Computed values

- MnSnI₄ (C2/m, No. 12): PBEsol+DMFT at 600 K, paramagnetic largest DMFT instantaneous local moment m_inst along the spin quantisation axis 4.88 μ_B, largest PM-state long-lived site magnetic moment along one axis calculated with DMFT 4.9 μ_B, paramagnetic DFT+DMFT gap 2.5 eV
- NaMn2AsS (P2/m): r²SCAN ρ 3.82 g/cm3, ΔE vs. competing phases 11 meV/atom, cohesive energy 3.52 eV/atom
- BaSrBr2F2 (P4mm): HSE theoretical lowest direct bandgap 6.09 eV
- K4CrAgAs2 (Imm2): r²SCAN atomic volume 30 A^3/atom
- chalcopyrite LiGaTe₂: an optimally tuned hybrid (PBE-based, with a spin-orbit correction) theoretical lowest direct band gap minus fundamental band gap from the optimally tuned hybrid 0.21 eV
- Na₅Cu₃Au₂O₁₀ (C2/m, No. 12): r²SCAN+rVV10 compression modulus 79 GPa
- ScWO₄ (P2₁/c, No. 14): a test of r²SCAN+U's magnetic order (no splitting calculated) mean AM spin splitting at the HSE06 level 0.000 eV
- MnWO₅ (P-1, No. 2): r²SCAN+U largest atomic magnetic moment 2.52 μ_B, μ_0M_s 0.00 T, energy advantage of parallel spin alignment over the best alternative arrangement -9 meV per magnetic atom